Relaxed structures from a DFT study of interstitial H in amorphous In-W oxide (In:W = 14:1)

They can include metastable forms and reference structures, such as a clean host or a free molecule. Learned potentials proposed many of the starting structures, and made any amorphous part.

A periodic cell (HIn56O96W4, charge +1), relaxed in r2SCAN:
157
Lattice="12.6069 0 0 0 12.6069 0 0 0 12.6069" pbc="T T T"
In 2.09 11.449 0.031
O 4.476 3.813 0.122
In 6.599 3.112 0.17
O 1.165 9.482 0.278
H 8.899 11.016 0.284
O 12.11 4.737 0.441
In 1.556 5.339 0.444
O 8.233 1.746 0.451
O 5.35 1.351 0.594
In 11.099 0.074 0.733
O 11.171 2.165 0.903
O 1.74 3.2 0.934
O 9.387 4.321 0.954
O 9.019 11.707 0.975
In 6.951 0.04 1.055
In 10.664 6.119 1.065
O 6.643 6.519 1.129
O 8.886 8.243 1.056
O 2.573 0.57 1.174
O 5.894 10.821 1.315
In 4.812 5.579 1.377
O 0.075 11.614 1.425
In 3.633 2.27 1.462
In 2.795 8.537 1.46
O 2.935 6.419 1.606
O 12.101 7.582 1.562
In 6.662 8.602 1.717
O 2.836 10.644 1.935
O 6.272 4.021 2.052
In 12.432 9.669 2.144
In 12.562 3.238 2.203
In 9.314 2.301 2.286
In 7.997 5.297 2.347
O 4.735 8.563 2.591
O 0.992 5.047 2.691
O 10.453 0.412 2.837
In 1.548 12.301 2.836
O 9.801 6.262 2.928
O 7.699 0.594 2.97
In 4.571 10.801 3.055
In 9.035 11.453 3.101
O 1.376 8.526 3.165
O 7.775 9.572 3.243
O 10.511 9.932 3.176
O 0.785 1.614 3.358
O 3.753 3.067 3.382
In 0.192 6.829 3.582
In 9.438 8.15 3.592
O 10.907 3.038 3.658
O 4.695 5.659 3.659
O 8.173 3.616 3.762
In 2.706 5.007 3.893
O 7.334 6.662 3.956
O 0.318 10.834 4.033
O 3.23 0.04 4.077
In 5.805 3.827 4.116
In 11.579 1.187 4.485
In 4.342 7.676 4.54
O 5.779 11.548 4.703
O 11.385 8.005 4.813
O 3.659 9.745 4.78
In 2.594 1.926 4.888
O 12.224 5.281 4.924
In 7.301 0.7 5.025
O 2.391 6.869 4.996
In 1.627 9.584 5.11
In 11.169 10.218 5.212
O 8.73 11.448 5.245
In 9.613 3.618 5.322
In 7.14 9.996 5.293
O 5.937 2.262 5.387
O 2.426 3.907 5.627
O 6.055 8.196 5.575
O 8.659 8.289 5.613
O 9.311 1.558 5.658
W 7.444 6.628 5.799
O 9.016 5.651 5.895
In 3.853 11.718 5.908
O 11.372 12.233 5.867
O 0.604 1.785 5.96
O 6.191 5.258 6.027
In 11.179 6.351 6.274
In 0.492 3.937 6.411
O 1.828 11.294 6.399
O 3.567 1.213 6.722
O 0.878 8.654 6.878
O 10.967 3.876 6.952
In 0.468 0.019 7.094
O 7.065 0.409 7.106
O 4.219 7.163 7.096
In 9.599 12.604 7.106
In 2.14 7.015 7.153
O 10.551 10.093 7.215
In 5.537 1.915 7.455
O 0.471 5.841 7.512
O 7.237 9.983 7.458
O 4.381 10.535 7.506
O 7.24 7.219 7.601
In 8.926 8.767 7.738
In 5.007 5.405 7.835
O 10.518 7.351 7.859
In 5.487 8.752 7.974
O 7.084 3.188 8.218
O 11.342 0.886 8.292
O 4.165 3.554 8.39
In 12.057 9.01 8.383
In 2.616 2.068 8.504
O 0.913 3.314 8.466
In 6.69 11.675 8.664
In 11.309 2.992 8.839
O 1.705 0.154 8.89
O 4.959 0.419 9.01
O 8.741 5.15 9.142
O 8.769 12.171 9.118
In 3.445 11.25 9.215
O 2.726 6.346 9.294
In 0.767 5.441 9.6
O 12.1 10.77 9.566
O 5.932 5.074 9.668
O 9.727 8.871 9.714
O 2.67 9.173 9.75
O 5.622 10.245 9.697
W 7.619 3.942 9.767
In 10.253 6.572 9.795
O 4.978 7.69 9.806
O 12.399 7.517 9.851
In 12.339 0.21 10.069
O 11.359 4.787 10.08
O 9.262 2.826 10.277
In 10.112 10.844 10.269
O 3.275 2.164 10.628
O 6.675 2.309 10.702
O 12.109 2.311 10.727
In 3.932 4.296 10.669
W 3.29 7.754 10.675
O 8.289 7.229 10.827
In 8.452 0.921 10.95
In 4.955 0.895 11.085
O 1.818 4.394 11.112
O 10.418 0.06 11.33
In 6.354 6.651 11.345
O 3.769 11.628 11.307
O 8.419 10.275 11.504
O 6.724 12.287 11.482
O 7.385 4.66 11.551
In 1.402 2.279 11.706
O 4.317 6.179 11.695
O 1.776 7.111 11.686
O 0.843 0.248 11.752
O 10.531 7.107 11.84
In 12.435 8.287 11.824
In 5.596 10.329 11.754
In 10.721 3.511 11.9
W 9 8.589 11.89
O 3.897 8.789 12.136
O 10.735 9.584 12.077
O 6.752 8.629 12.21

A periodic cell (HIn56O96W4, charge +1), relaxed in HSE06:
157
Lattice="12.6069 0 0 0 12.6069 0 0 0 12.6069" pbc="T T T"
In 2.106 11.457 0.036
In 6.584 3.111 0.207
O 4.46 3.834 0.176
O 1.147 9.503 0.285
H 8.884 11.025 0.29
O 12.112 4.745 0.43
In 1.558 5.337 0.441
O 8.213 1.751 0.504
O 5.332 1.365 0.591
In 11.051 0.075 0.762
O 11.159 2.165 0.903
O 1.724 3.183 0.894
O 9.399 4.345 0.936
In 10.659 6.127 1.03
O 8.888 8.272 1.022
O 9.005 11.707 0.987
In 6.921 0.048 1.079
O 2.594 0.543 1.204
O 6.638 6.542 1.154
O 5.87 10.832 1.324
In 4.817 5.598 1.402
O 0.047 11.631 1.418
In 3.608 2.265 1.46
In 2.777 8.529 1.459
O 2.929 6.414 1.605
O 12.077 7.598 1.551
In 6.653 8.623 1.71
O 2.818 10.625 1.943
O 6.293 4.043 2.07
In 12.435 9.678 2.143
In 12.575 3.22 2.184
In 9.33 2.329 2.289
In 8.012 5.306 2.345
O 4.73 8.562 2.587
O 0.986 5.035 2.683
In 1.544 12.285 2.832
O 10.416 0.431 2.851
O 9.799 6.303 2.884
O 7.655 0.538 2.992
In 4.549 10.787 3.062
In 9.012 11.452 3.112
O 1.353 8.493 3.166
O 7.773 9.555 3.242
O 10.503 9.947 3.183
O 0.78 1.594 3.334
O 3.744 3.054 3.371
In 0.141 6.819 3.538
In 9.44 8.164 3.597
O 10.942 3.03 3.669
O 8.233 3.611 3.73
O 4.683 5.64 3.657
In 2.692 5.019 3.892
O 7.348 6.633 3.968
O 0.317 10.809 4.022
O 3.206 0.015 4.085
In 5.781 3.816 4.098
In 11.6 1.181 4.468
In 4.358 7.675 4.522
O 5.749 11.504 4.713
O 11.382 8.008 4.8
O 3.634 9.725 4.775
In 2.601 1.905 4.879
O 12.245 5.313 4.931
In 7.287 0.679 5.03
O 2.456 6.864 5.021
In 1.612 9.551 5.106
In 11.172 10.234 5.199
In 9.631 3.609 5.319
In 7.126 9.978 5.293
O 8.708 11.442 5.254
O 5.964 2.272 5.367
O 2.401 3.881 5.579
O 6.059 8.168 5.562
O 8.656 8.28 5.604
O 9.274 1.571 5.683
W 7.462 6.611 5.797
O 0.608 1.775 5.938
O 9.032 5.643 5.891
In 3.82 11.679 5.914
O 11.363 12.248 5.864
O 6.225 5.242 6.02
In 11.207 6.376 6.271
In 0.505 3.939 6.398
O 1.788 11.274 6.374
O 3.573 1.169 6.694
O 10.998 3.849 6.938
O 0.894 8.628 6.884
In 0.48 0.029 7.085
In 9.613 0.043 7.106
O 7.026 0.403 7.095
In 2.177 7.014 7.16
O 4.253 7.127 7.169
O 10.583 10.045 7.182
In 5.539 1.914 7.426
O 0.514 5.829 7.513
O 7.224 9.959 7.457
O 4.34 10.499 7.519
O 7.258 7.209 7.581
In 8.936 8.763 7.714
In 5.053 5.351 7.811
O 10.518 7.328 7.863
In 5.483 8.743 7.997
O 4.199 3.502 8.229
O 11.37 0.892 8.299
O 7.091 3.166 8.279
O 0.95 3.296 8.444
In 12.067 9.011 8.374
In 2.654 2.064 8.475
In 6.704 11.673 8.644
In 11.398 2.995 8.82
O 1.728 0.164 8.865
O 4.969 0.416 9.017
O 8.775 12.186 9.095
O 8.698 5.144 9.221
In 3.477 11.27 9.229
O 2.697 6.411 9.33
O 12.073 10.784 9.538
In 0.767 5.492 9.605
O 5.863 5.024 9.69
O 9.7 8.881 9.688
O 5.637 10.273 9.699
W 7.595 3.922 9.821
In 10.239 6.567 9.791
O 2.677 9.2 9.796
O 12.394 7.54 9.852
O 4.971 7.721 9.852
O 11.371 4.789 10.05
In 12.353 0.197 10.074
In 10.101 10.848 10.25
O 9.222 2.837 10.362
O 3.32 2.224 10.6
O 12.113 2.31 10.724
In 3.954 4.33 10.735
W 3.287 7.779 10.694
O 6.671 2.307 10.753
O 8.275 7.244 10.841
In 8.454 0.921 10.998
In 4.971 0.904 11.08
O 1.83 4.421 11.096
O 10.42 0.052 11.341
O 3.788 11.643 11.316
In 6.35 6.671 11.376
O 8.432 10.285 11.502
O 6.735 12.302 11.514
In 1.422 2.308 11.644
O 7.31 4.67 11.583
O 0.937 0.27 11.692
O 4.322 6.204 11.722
O 1.772 7.129 11.714
O 10.527 7.114 11.818
In 12.436 8.3 11.82
In 5.596 10.342 11.754
In 10.732 3.512 11.895
W 9.004 8.604 11.874
O 10.735 9.575 12.033
O 6.748 8.655 12.217
O 3.882 8.802 12.161

A periodic cell (HIn56O96W4, charge +1), relaxed in r2SCAN:
157
Lattice="12.6069 0 0 0 12.6069 0 0 0 12.6069" pbc="T T T"
O 4.49 3.762 0.136
In 2.109 11.423 0.068
In 6.613 3.077 0.198
O 1.138 9.49 0.23
O 8.261 1.747 0.433
O 12.049 4.69 0.413
In 1.505 5.296 0.47
O 5.396 1.299 0.589
In 10.884 12.546 0.807
O 11.085 2.081 0.917
O 1.732 3.134 0.916
In 10.552 6.113 0.913
O 9.326 4.36 0.957
O 8.849 8.204 1.042
O 8.967 11.628 1.036
In 7.042 12.557 1.025
O 6.652 6.506 1.157
O 2.649 0.454 1.299
O 12.011 7.579 1.34
O 5.825 10.816 1.302
In 4.835 5.53 1.395
In 2.752 8.433 1.428
O 0 11.603 1.417
In 3.644 2.203 1.459
O 2.937 6.28 1.678
In 6.604 8.621 1.693
O 2.744 10.526 1.972
O 6.295 4.004 2.076
In 12.417 9.618 2.079
In 12.539 3.128 2.152
In 9.27 2.221 2.352
In 8.028 5.279 2.39
O 4.699 8.524 2.593
O 0.885 4.992 2.661
O 10.455 0.375 2.946
In 1.479 12.211 2.877
O 7.675 0.673 2.982
O 10.091 6.334 2.965
O 1.258 8.215 2.97
In 4.496 10.768 3.04
In 9.018 11.429 3.094
O 7.684 9.617 3.233
O 10.508 9.837 3.229
O 3.743 3.071 3.347
O 0.78 1.565 3.371
In 12.372 6.656 3.366
In 9.255 8.167 3.432
O 10.907 3.018 3.622
O 4.692 5.652 3.71
O 8.217 3.648 3.794
In 2.634 5.119 3.832
O 7.512 6.733 3.888
O 0.407 10.631 4.017
In 5.759 3.8 4.108
O 3.136 12.571 4.136
In 11.577 1.207 4.521
In 4.412 7.67 4.558
O 5.699 11.482 4.707
In 2.602 1.92 4.848
O 3.515 9.668 4.766
O 12.101 5.19 4.915
In 1.506 9.028 4.913
In 7.319 0.718 5.028
O 11.865 8.068 4.984
O 2.46 6.957 5.114
In 11.237 10.19 5.201
O 8.688 11.485 5.247
In 9.717 3.674 5.308
In 7.13 10.018 5.308
O 5.911 2.239 5.37
O 2.383 3.928 5.519
O 6.131 8.17 5.563
O 8.761 8.342 5.564
O 9.345 1.599 5.677
W 7.549 6.649 5.799
O 9.114 5.695 5.878
In 3.772 11.583 5.888
O 11.395 12.215 5.86
O 0.616 1.779 5.979
O 6.319 5.263 5.955
In 11.328 6.412 6.301
In 0.512 3.938 6.414
O 1.676 11.206 6.472
O 3.517 1.108 6.686
O 11.007 3.85 6.99
H 1.634 10.38 7.017
In 9.607 0.013 7.086
O 7.055 0.382 7.103
O 1.128 8.791 7.105
In 0.401 0.081 7.165
O 4.358 7.09 7.18
O 10.626 10.086 7.205
In 2.275 7.054 7.304
In 5.504 1.847 7.415
O 0.562 5.871 7.483
O 7.216 9.965 7.483
O 4.182 10.383 7.51
O 7.387 7.212 7.567
In 5.12 5.262 7.747
In 8.982 8.814 7.707
O 10.555 7.351 7.855
In 5.488 8.744 8.041
O 7.038 3.191 8.205
O 4.186 3.468 8.171
O 11.334 0.866 8.337
In 12.076 8.991 8.435
In 2.629 2.05 8.463
O 0.935 3.321 8.476
In 6.746 11.685 8.725
O 1.709 0.152 8.885
In 11.309 2.974 8.857
O 4.958 0.381 9.005
O 8.804 12.18 9.088
O 8.688 5.127 9.154
In 3.484 11.248 9.264
O 2.729 6.339 9.373
In 0.749 5.427 9.597
O 12.121 10.766 9.595
O 5.854 5.011 9.679
O 9.797 8.866 9.674
O 5.58 10.263 9.675
W 7.583 3.896 9.776
In 10.2 6.541 9.756
O 2.667 9.16 9.829
O 12.445 7.477 9.865
O 4.99 7.703 9.889
In 12.356 0.186 10.143
O 11.345 4.775 10.062
O 9.256 2.807 10.274
In 10.117 10.845 10.274
O 3.335 2.224 10.565
O 6.693 2.289 10.698
O 12.118 2.293 10.734
In 3.945 4.337 10.717
W 3.298 7.75 10.743
O 8.239 7.285 10.76
In 8.476 0.896 10.965
In 4.97 0.901 11.087
O 1.82 4.406 11.123
O 10.437 0.051 11.326
O 8.327 10.225 11.295
O 3.797 11.634 11.34
In 6.37 6.638 11.385
O 6.734 12.274 11.405
O 7.349 4.646 11.549
In 1.439 2.309 11.638
O 1.022 0.274 11.702
O 10.466 7.128 11.74
In 5.597 10.336 11.749
O 4.344 6.177 11.775
O 1.812 7.101 11.79
In 12.397 8.279 11.81
In 10.695 3.425 11.915
W 8.954 8.639 11.852
O 10.68 9.594 12.069
O 6.733 8.638 12.218
O 3.907 8.791 12.198

A periodic cell (HIn56O96W4, charge +1), relaxed in r2SCAN:
157
Lattice="12.6069 0 0 0 12.6069 0 0 0 12.6069" pbc="T T T"
O 4.5 3.78 0.14
In 2.111 11.431 0.069
In 6.63 3.098 0.202
O 1.138 9.493 0.243
O 8.27 1.755 0.428
O 12.052 4.701 0.411
In 1.513 5.306 0.463
O 5.408 1.315 0.592
In 10.89 12.56 0.812
O 11.1 2.091 0.923
O 1.737 3.145 0.918
O 9.324 4.345 0.95
In 10.542 6.115 0.907
O 8.869 8.218 1.021
O 8.976 11.642 1.031
In 7.056 12.576 1.02
O 6.673 6.513 1.165
O 2.661 0.467 1.291
O 5.863 10.822 1.309
In 4.845 5.553 1.393
O 12 7.58 1.364
In 2.76 8.448 1.428
O 0.015 11.624 1.421
In 3.652 2.221 1.456
O 2.941 6.307 1.671
In 6.668 8.616 1.713
O 2.757 10.538 1.98
O 6.302 4.021 2.077
In 12.405 9.636 2.069
In 12.537 3.151 2.156
In 9.274 2.239 2.351
In 8.039 5.298 2.408
O 0.898 5.007 2.647
O 4.728 8.533 2.576
O 10.452 0.396 2.948
O 10.014 6.297 2.935
In 1.494 12.238 2.87
O 7.679 0.682 2.985
O 1.244 8.252 2.996
In 4.529 10.781 3.023
In 9.014 11.437 3.091
O 10.521 9.899 3.2
O 3.744 3.085 3.345
O 7.746 9.578 3.265
O 0.785 1.586 3.365
In 12.39 6.672 3.365
O 10.901 3.041 3.646
In 9.381 8.159 3.569
O 4.692 5.659 3.699
O 8.198 3.645 3.805
In 2.635 5.134 3.834
O 7.477 6.733 3.936
O 0.414 10.643 4.021
In 5.763 3.808 4.108
O 3.143 12.591 4.141
In 11.586 1.224 4.514
In 4.436 7.671 4.533
O 5.729 11.507 4.696
O 3.592 9.707 4.755
In 2.615 1.943 4.851
O 12.19 5.23 4.917
O 11.504 8.007 4.857
In 1.603 9.126 4.888
In 7.311 0.712 5.034
O 2.467 7.001 5.084
In 11.253 10.203 5.193
In 9.663 3.637 5.337
In 7.136 10.017 5.312
O 8.696 11.485 5.251
O 5.909 2.247 5.372
O 2.413 3.953 5.533
O 6.1 8.189 5.603
O 8.704 8.332 5.621
O 9.33 1.578 5.703
W 7.517 6.644 5.823
O 11.424 12.227 5.85
O 9.081 5.674 5.9
In 3.822 11.627 5.893
O 0.628 1.8 5.97
O 6.273 5.268 5.982
In 11.263 6.364 6.29
In 0.531 3.953 6.416
O 1.701 11.22 6.442
O 3.524 1.131 6.691
O 11.007 3.88 6.972
O 1.023 8.774 6.987
H 1.663 10.43 7.024
O 7.009 0.375 7.101
In 9.632 12.575 7.082
In 0.421 0.101 7.155
O 4.309 7.112 7.179
O 10.587 10.113 7.185
In 2.231 7.073 7.27
In 5.506 1.868 7.424
O 0.544 5.875 7.49
O 7.209 9.985 7.491
O 4.161 10.392 7.506
O 7.337 7.213 7.599
In 8.954 8.814 7.729
In 5.073 5.298 7.77
O 10.543 7.356 7.845
In 5.479 8.752 8.019
O 7.051 3.188 8.208
O 4.183 3.483 8.215
O 11.345 0.882 8.323
In 12.036 9.001 8.418
In 2.636 2.054 8.484
O 0.936 3.322 8.472
In 6.744 11.699 8.738
In 11.312 2.988 8.848
O 1.714 0.153 8.876
O 4.946 0.395 9.017
O 8.697 5.134 9.144
O 8.807 12.191 9.084
In 3.497 11.254 9.277
O 2.724 6.355 9.36
In 0.755 5.439 9.597
O 12.115 10.787 9.559
O 5.864 5.026 9.675
O 9.82 8.884 9.663
O 5.571 10.272 9.676
W 7.586 3.911 9.772
In 10.208 6.547 9.75
O 12.451 7.498 9.846
O 2.658 9.167 9.81
O 4.986 7.713 9.877
In 12.358 0.2 10.133
O 11.354 4.784 10.055
O 9.262 2.82 10.271
In 10.122 10.862 10.279
O 3.332 2.222 10.586
O 6.696 2.306 10.703
O 12.119 2.303 10.732
In 3.954 4.335 10.72
W 3.297 7.758 10.726
O 8.254 7.296 10.753
In 8.481 0.911 10.959
In 4.975 0.91 11.097
O 1.827 4.412 11.118
O 10.444 0.066 11.326
O 8.335 10.233 11.295
In 6.377 6.654 11.377
O 3.805 11.637 11.355
O 6.74 12.283 11.397
O 7.357 4.664 11.545
In 1.434 2.314 11.647
O 1.024 0.274 11.692
O 10.488 7.133 11.733
O 4.348 6.188 11.765
O 1.805 7.108 11.78
In 12.41 8.279 11.803
W 8.972 8.648 11.848
In 5.608 10.336 11.755
In 10.693 3.429 11.918
O 10.703 9.605 12.059
O 6.737 8.64 12.224
O 3.895 8.802 12.184

A periodic cell (HIn56O96W4, charge +1), relaxed in HSE06:
157
Lattice="12.6069 0 0 0 12.6069 0 0 0 12.6069" pbc="T T T"
In 2.123 11.448 0.053
O 4.465 3.799 0.215
O 1.146 9.533 0.209
In 6.589 3.091 0.25
O 12.047 4.711 0.409
O 8.237 1.78 0.499
In 1.489 5.312 0.475
O 5.373 1.326 0.599
In 10.871 12.553 0.818
O 11.05 2.095 0.946
O 1.708 3.134 0.891
O 9.325 4.486 0.858
In 10.57 6.176 0.868
O 8.876 8.225 1
O 8.963 11.668 1.058
In 7.023 12.578 1.055
O 6.643 6.536 1.176
O 2.649 0.447 1.3
O 12.037 7.619 1.287
O 5.817 10.836 1.31
In 4.833 5.571 1.431
In 2.738 8.444 1.414
O 12.585 11.609 1.422
In 3.609 2.204 1.463
O 2.921 6.297 1.663
In 6.598 8.642 1.692
O 2.744 10.526 1.963
O 6.306 4.042 2.12
In 12.422 9.627 2.074
In 12.547 3.12 2.152
In 9.285 2.162 2.405
In 8.062 5.263 2.371
O 4.693 8.527 2.59
O 0.871 4.999 2.659
O 10.154 6.385 2.929
In 1.491 12.194 2.863
O 10.458 0.356 2.978
O 7.675 0.636 3.004
O 1.243 8.209 2.957
In 4.484 10.751 3.041
In 9.016 11.41 3.102
O 7.694 9.6 3.22
O 10.512 9.828 3.243
O 3.727 3.046 3.349
O 0.8 1.542 3.355
In 12.347 6.658 3.352
In 9.252 8.162 3.441
O 10.979 2.974 3.651
O 8.346 3.625 3.721
O 4.643 5.649 3.711
In 2.595 5.139 3.841
O 7.57 6.69 3.871
O 0.411 10.626 4.015
In 5.677 3.8 4.098
O 3.124 12.551 4.135
In 11.634 1.174 4.517
In 4.404 7.681 4.553
O 5.666 11.418 4.699
In 2.59 1.895 4.847
O 3.481 9.646 4.773
O 12.088 5.207 4.926
In 1.488 9.001 4.9
In 7.356 0.728 5.034
O 11.901 8.072 4.983
O 2.473 6.956 5.128
In 11.255 10.201 5.193
O 8.67 11.477 5.246
O 5.968 2.263 5.336
In 9.776 3.675 5.291
In 7.12 9.999 5.299
O 2.335 3.904 5.467
O 6.153 8.127 5.498
O 8.762 8.325 5.548
O 9.32 1.616 5.703
W 7.553 6.622 5.787
O 6.308 5.266 5.947
O 9.104 5.664 5.873
In 3.752 11.559 5.881
O 11.397 12.223 5.888
O 0.626 1.762 5.979
In 11.372 6.444 6.311
In 0.515 3.938 6.416
O 1.666 11.216 6.503
O 3.523 1.077 6.662
O 11.038 3.819 6.988
H 1.6 10.368 7.002
In 9.633 0.064 7.093
O 7 0.367 7.066
O 1.118 8.802 7.102
In 0.416 0.095 7.194
O 4.369 7.121 7.211
O 10.644 10.036 7.167
In 2.284 7.096 7.318
In 5.506 1.847 7.361
O 0.596 5.877 7.479
O 7.418 7.197 7.529
O 7.196 9.934 7.474
O 4.195 10.415 7.531
In 5.094 5.271 7.735
In 8.984 8.804 7.674
O 4.194 3.448 7.947
O 10.549 7.326 7.862
In 5.468 8.773 8.09
O 7.054 3.127 8.273
O 11.358 0.899 8.356
In 2.67 2.077 8.441
In 12.062 9.013 8.435
O 0.966 3.325 8.472
In 6.748 11.692 8.681
O 1.738 0.196 8.891
In 11.375 3.004 8.865
O 4.976 0.41 9.017
O 8.796 12.205 9.051
O 8.628 5.122 9.223
In 3.503 11.31 9.261
O 2.724 6.396 9.378
O 12.085 10.824 9.545
In 0.757 5.491 9.6
O 9.78 8.896 9.634
O 5.772 4.94 9.66
In 10.161 6.534 9.744
O 5.606 10.306 9.686
W 7.53 3.885 9.819
O 2.707 9.192 9.846
O 12.479 7.536 9.857
O 5.005 7.718 9.915
O 11.365 4.812 10.025
In 12.344 0.21 10.166
In 10.094 10.872 10.239
O 9.212 2.84 10.366
O 3.369 2.296 10.547
O 6.684 2.297 10.766
O 12.101 2.323 10.76
In 3.956 4.381 10.818
O 8.233 7.312 10.767
W 3.309 7.786 10.756
In 8.469 0.92 11.023
In 4.983 0.923 11.089
O 1.822 4.451 11.123
O 10.421 0.059 11.332
O 8.338 10.246 11.288
O 3.81 11.664 11.335
In 6.38 6.679 11.438
O 6.746 12.305 11.457
In 1.443 2.353 11.594
O 7.228 4.665 11.572
O 1.052 0.313 11.678
O 10.478 7.172 11.688
O 4.361 6.218 11.798
O 1.835 7.132 11.79
In 12.406 8.327 11.789
W 8.97 8.667 11.831
In 5.614 10.37 11.754
In 10.67 3.449 11.947
O 10.684 9.619 12.019
O 6.746 8.68 12.231
O 3.913 8.817 12.205

A periodic cell (HIn56O96W4, charge +1), relaxed in r2SCAN:
157
Lattice="12.6069 0 0 0 12.6069 0 0 0 12.6069" pbc="T T T"
In 2.103 11.423 0.012
O 4.472 3.826 0.096
In 6.585 3.059 0.152
O 1.137 9.482 0.293
O 8.245 1.737 0.388
O 12.127 4.661 0.437
In 1.568 5.296 0.445
O 5.355 1.311 0.538
In 10.9 12.545 0.783
O 11.133 2.068 0.912
O 1.757 3.14 0.908
O 9.4 4.303 0.924
O 8.973 11.644 0.999
In 7.025 12.562 0.992
In 10.713 6.062 1.07
O 6.624 6.531 1.11
O 8.853 8.311 1.084
O 2.639 0.493 1.207
In 3.658 2.235 1.427
In 4.809 5.566 1.371
O 5.801 10.837 1.354
O 0.019 11.615 1.442
In 2.777 8.517 1.465
O 2.934 6.41 1.597
O 12.13 7.548 1.586
In 6.625 8.636 1.716
O 6.265 4.007 2.019
O 2.793 10.611 1.954
In 12.561 3.168 2.17
In 12.453 9.66 2.162
In 9.297 2.238 2.293
In 7.992 5.278 2.277
O 4.698 8.575 2.639
O 1.007 4.997 2.674
In 1.51 12.29 2.824
O 10.451 0.396 2.93
O 7.659 0.667 2.941
O 9.769 6.248 2.886
In 9.006 11.437 3.042
In 4.506 10.813 3.107
O 1.374 8.556 3.212
O 7.772 9.532 3.244
O 10.549 9.935 3.162
O 0.806 1.603 3.385
O 3.765 2.992 3.373
In 9.48 8.151 3.525
O 10.923 3.026 3.636
O 4.68 5.615 3.641
In 0.246 6.806 3.593
O 8.172 3.62 3.725
In 2.708 4.922 3.887
O 7.299 6.635 3.907
In 5.832 3.798 4.086
O 0.357 10.888 4.19
O 3.142 12.508 4.187
In 11.576 1.178 4.526
In 4.324 7.625 4.543
O 5.757 11.534 4.749
O 11.39 7.98 4.782
In 2.601 1.86 4.892
O 12.235 5.249 4.906
O 3.654 9.722 4.928
In 7.316 0.712 4.976
O 2.38 6.801 4.972
In 1.618 9.58 5.199
In 7.162 9.981 5.245
In 11.102 10.25 5.2
O 8.758 11.419 5.184
In 9.638 3.633 5.265
O 5.928 2.248 5.38
O 9.326 1.582 5.615
O 2.41 3.837 5.627
O 6.044 8.183 5.559
O 8.662 8.242 5.569
W 7.481 6.613 5.719
O 9.038 5.636 5.836
O 6.236 5.219 5.949
O 11.33 12.234 5.948
O 0.62 1.706 5.994
In 3.915 11.666 6.02
In 11.209 6.348 6.248
In 0.473 3.893 6.402
O 3.587 1.173 6.733
O 10.964 3.85 6.929
O 0.886 8.579 6.893
O 1.955 11.174 6.867
In 9.529 0.099 7.13
O 7.166 0.431 7.055
In 2.155 6.931 7.138
O 4.232 7.065 7.071
O 10.572 9.992 7.181
In 0.403 12.578 7.16
In 5.578 1.94 7.447
O 7.26 9.95 7.377
O 0.466 5.804 7.497
O 7.219 7.157 7.57
In 8.938 8.713 7.703
In 5.166 5.342 7.777
O 4.577 10.6 7.777
O 10.493 7.264 7.851
In 5.542 8.646 7.866
O 7.052 3.298 8.195
O 11.267 0.923 8.327
O 4.174 3.58 8.351
In 12.034 8.961 8.386
In 2.62 2.121 8.457
O 0.893 3.322 8.47
In 6.591 11.654 8.529
In 11.265 3.01 8.846
O 1.601 0.288 8.927
O 5.075 0.482 8.951
In 2.933 11.18 9.015
O 8.715 12.148 9.095
O 8.729 5.172 9.206
O 2.658 6.392 9.299
O 12.114 10.83 9.45
In 0.734 5.414 9.595
O 9.806 8.851 9.649
O 5.915 5.121 9.7
O 2.514 9.17 9.741
W 7.619 3.94 9.8
In 10.247 6.578 9.831
O 4.893 7.803 9.765
O 6.261 10.011 9.816
O 12.389 7.488 9.857
In 12.261 0.251 10.131
O 11.337 4.776 10.097
O 9.244 2.801 10.244
H 7.148 9.862 10.217
In 10.108 10.841 10.188
O 3.304 2.175 10.576
In 3.962 4.316 10.641
W 3.232 7.752 10.642
O 6.682 2.302 10.668
O 12.106 2.324 10.742
In 8.413 0.862 10.912
O 8.307 7.285 10.893
In 4.937 0.854 11.014
O 1.843 4.393 11.092
O 3.722 11.549 11.093
O 10.397 0.026 11.301
O 8.399 10.213 11.342
In 6.356 6.698 11.376
O 6.655 12.233 11.456
In 1.427 2.281 11.648
O 7.363 4.658 11.564
O 0.939 0.238 11.696
O 4.298 6.234 11.652
O 1.753 7.09 11.714
In 12.451 8.245 11.84
In 5.425 10.337 11.801
In 10.687 3.436 11.929
O 10.557 7.106 11.881
W 9.059 8.651 11.934
O 10.766 9.589 12.043
O 3.799 8.834 12.12
O 6.644 8.679 12.236
